Simulation summary

According to r2SCAN+rVV10, with independent particles, Cu$_{2}$GeTe$_{2}$S (#44) has a thin-film extinction coefficient (k) at λ = 365 nm of 1.44 and a n (film, λ = 365 nm) of 3.09.
At the r2SCAN+U with the gap of HSE06, with independent particles level, spinel manganese gallium oxide shows a thin-film extinction coefficient (k) at λ = 365 nm of 0.04 and a n (film, λ = 365 nm) of 2.04.
According to r2SCAN+rVV10, with independent particles, AgHgO$_{2}$ (#14) has a thin-film extinction coefficient (k) at λ = 365 nm of 1.02 and a n (film, λ = 365 nm) of 2.08.
At the r2SCAN+rVV10, with independent particles level, Fe$_{5}$B$_{2}$ (#65) shows a thin-film extinction coefficient (k) at λ = 365 nm of 2.66 and a n (film, λ = 365 nm) of 2.52.
According to r2SCAN+rVV10, with independent particles, HgGaSbTe (#160) has a thin-film extinction coefficient (k) at λ = 365 nm of 2.15 and a n (film, λ = 365 nm) of 3.58.
At the r2SCAN with the gap of HSE06, with independent particles level, Sn2O3 (P21/c) shows a thin-film extinction coefficient (k) at λ = 365 nm of 0.19 and a n (film, λ = 365 nm) of 2.84.
According to r2SCAN, with independent particles, Ti$_{5}$Co$_{6}$In (#164) has a thin-film extinction coefficient (k) at λ = 365 nm of 3.55 and a n (film, λ = 365 nm) of 3.18.
At the r2SCAN, with independent particles level, Ti4AlC3 (P63/mmc) shows a thin-film extinction coefficient (k) at λ = 365 nm of 2.53 and a n (film, λ = 365 nm) of 2.74.
According to r2SCAN, with independent particles, Heusler Cu$_{2}$HfAl (#225) has a thin-film extinction coefficient (k) at λ = 365 nm of 2.08 and a n (film, λ = 365 nm) of 3.25.
At the r2SCAN+U with the gap of HSE06, with independent particles level, Cs2V5O13 (I4mm) shows a thin-film extinction coefficient (k) at λ = 365 nm of 0.14 and a n (film, λ = 365 nm) of 1.84.
According to r2SCAN, with independent particles, SrTl$_{2}$ (#194) has a thin-film extinction coefficient (k) at λ = 365 nm of 2.67 and a n (film, λ = 365 nm) of 1.45.
At the r2SCAN, with independent particles level, RhCu$_{7}$ (#225) shows a thin-film extinction coefficient (k) at λ = 365 nm of 2.55 and a n (film, λ = 365 nm) of 1.53.
According to r2SCAN+U with the gap of HSE06, with independent particles, NaZn$_{3}$V$_{4}$O$_{12}$ (#148) has a thin-film extinction coefficient (k) at λ = 365 nm of 0.50 and a n (film, λ = 365 nm) of 2.93.
According to r2SCAN, with independent particles, Zr4BN3 (Pm-3m) has a thin-film extinction coefficient (k) at λ = 365 nm of 1.45 and a n (film, λ = 365 nm) of 2.28.
At the r2SCAN, with independent particles level, Fe2BiO (I41/amd) shows a thin-film extinction coefficient (k) at λ = 365 nm of 2.82 and a n (film, λ = 365 nm) of 1.38.
According to r2SCAN, with independent particles, Cu$_{3}$AsSeS$_{3}$ (#8) has a thin-film extinction coefficient (k) at λ = 365 nm of 1.63 and a n (film, λ = 365 nm) of 2.62.